Simulation summary

Formula; Case; Functional; Remark; Result
polar orthorhombic (Pca21) ZrO2 with Mg on 6.25% of the cation sites and Mo on 6.25% of the cation sites; stress-free, one quasi-random Zr28Mg2Mo2O64 cell, single domain, axis 1 the long one and 3 along the polarization as counted from fluorite; HSE06 hybrid DFT; not checked against measurements; "piezoelectric constant d33 -3.1 pm/V; piezoelectric constant d31 -12.2 pm/V; piezoelectric constant d32 -2.9 pm/V; piezoelectric constant d15 -9.0 pm/V; piezoelectric constant d24 7.0 pm/V; piezoelectric constant d33,f of a clamped film (along c) -5.60 pm/V"
H_i in a-In-Al-Zn-O (In:Al:Zn = 3:1:2); mean over 6 sites with 2 In around the site, Fermi level at the conduction band minimum, against ½H2; HSE06 hybrid DFT; "a learned potential made the glass; not checked against measurements"; formation energy (charge -1, counting only the hydride at -1) 1.15 eV
InGaZnO4 in the amorphous phase; "Zn atom (neighbours O at 1.93, 2.01 and 2.06 Å; H at 1.89 Å; nearest metal In at 2.79 Å; 1.77 Å from the defect) at an O vacancy holding one H (charge 0; as H on metal; the missing O was bonded to 3 In and 1 Zn; nearest metals Zn at 1.8 Å, In at 1.9 Å, In at 2.3 Å, In at 2.3 Å and Ga at 3.5 Å)"; HSE06 on r2SCAN geometries; "not checked against measurements; a learned potential made the glass; it may ionize in a larger cell; the isotropic part lacks core polarization; this form is never the stable one in HSE06"; "isotropic ⁶⁷Zn hyperfine coupling 106 MHz; principal ⁶⁷Zn hyperfine value (smallest in size) 99.0 MHz; principal ⁶⁷Zn hyperfine value (middle in size) 102 MHz; principal ⁶⁷Zn hyperfine value (largest in size) 118 MHz"
amorphous In-Zn-O with In:Zn = 1:5; "In atom (bonded to 4 O; to 5 O without the defect; 2.42 Å from the defect) at an O vacancy with one H 2.3 Å away (charge -1; as H on metal; the missing O was bonded to 1 In and 4 Zn; the metals nearest to the vacant site are Zn at 1.5 Å, Zn at 1.7 Å, Zn at 2.0 Å, Zn at 2.4 Å and In at 2.4 Å)"; r2SCAN meta-GGA; "not checked against measurements; a learned potential made the glass; it may ionize in a larger cell; metals trap two of the electrons, and in HSE06 such forms are almost never as stable as charge +1; without the cell's charged background, about 0.2 eV higher per unit of positive charge; with the core hole its sign may differ"; "initial-state In 1s binding-energy shift (relative to its element's mean in the defect-free film) 0.42 eV; initial-state In 1s binding-energy shift (relative to the same atom without the defect) 0.05 eV"
2H-MoS2:P (P63/mmc, [P] = 5.8×10²⁰ cm⁻³, 1.56% of S sites); bulk layered crystal, periodic array of neutral dopants, at the undoped r2SCAN+rVV10 lattice, no spin-orbit coupling; TASK on r2SCAN+rVV10 geometries; the same calculation in HSE06 missed its lab check; "optical effective mass (undoped host with as many holes in jellium) 0.813 m_e; unscreened plasma energy (undoped host with as many holes in jellium) 0.989 eV"
Ruddlesden-Popper-type Ba4Zr3O10; (001) film at 0% biaxial strain, space group I4/mmm, the ideal Ruddlesden-Popper cell's axes a ≤ b; PBEsol on r2SCAN+rVV10 geometries; not checked against measurements; "mean Born effective charge of O along a -2.86 e; mean Born effective charge of O along b -2.86 e; mean Born effective charge of O along c -2.86 e"
Cl:Si0.5Ge0.5(100)-(2×1) with both atoms of every dimer singly Cl-terminated; "C atom (in C2H5; bonded to 2 H and C, and to Ge of the surface) of reacted GaEt3 (split into C4H10ClGa (with Cl from the slab, on Cl) and C2H5 (on Ge)), coverage 0.82 per nm²"; HSE06 ΔSCF on r2SCAN+rVV10 geometries; "not checked against measurements; one random arrangement of the alloy; other products may be lower"; core-level C 1s binding-energy shift (relative to C bonded to 2 H, C and Ga in gaseous GaEt3) 0.01 eV
OSG (SiCOH) with one methyl group per three Si atoms (modeled as Si30C10O55H30); reaction Si-CH3 + H2S → Si-SH + CH4 of one molecule with one Si-CH3 bond, at one 1.84 Å bond picked for a low transition state, with the attacked Si bonded to 3 O and 1 C, and the leaving C to 3 H and 1 Si at angles of 111°, 111° and 111° to the bond; rev-vdW-DF2 on r2SCAN+rVV10 geometries; "not checked against measurements; the glass is a bond-switching model"; energy of the molecule beside the bond before it reacts (relative to the free gas and the empty glass) -0.36 eV